Simulation summary

[DFT-PBEsol] RbTlSn2Cl6 (space group R3): conduction-band effective mass = 0.76 mₑ
[DFT-PBEsol] monoclinic Ag2Al2STeSe2 (space group C2, monoclinic): conduction-band effective mass = 0.13 mₑ
[DFT-r2SCAN] Sn2Ge3SeTe4 (space group R3m): conduction-band effective mass = 0.31 mₑ
[DFT-PBEsol] orthorhombic Cs2SI2Cl2Br2 (space group Fmmm, orthorhombic) (remark: doubtful): conduction-band effective mass = 0.14 mₑ
[DFT (LDA)] trigonal Hf3S4Se2 (space group P3m1, trigonal): conduction-band effective mass = 0.55 mₑ
[HISS] monoclinic Rh4As4SO3 (space group Cm, monoclinic): conduction-band effective mass = 0.75 mₑ
[AM05] ScZn2SbSO5 (space group P1): conduction-band effective mass = 0.30 mₑ
[DFT (LDA)] NaHgBiS4 (space group I-4): conduction-band effective mass = 0.27 mₑ
[PBEsol+D3(BJ)] monoclinic Ba2CaCdC4O12 (space group Pm, monoclinic) (remark: doubtful): conduction-band effective mass = 0.98 mₑ
[mBJ] MgTlBiCl6 (space group P312): conduction-band effective mass = 1.59 mₑ
[rev-vdW-DF2] monoclinic Al4Si4AsP3 (space group Cm, monoclinic) (remark: doubtful): conduction-band effective mass = 0.36 mₑ
[WC] rhombohedral Ga2Al3PAs4 (space group R3m, rhombohedral): conduction-band effective mass = 0.35 mₑ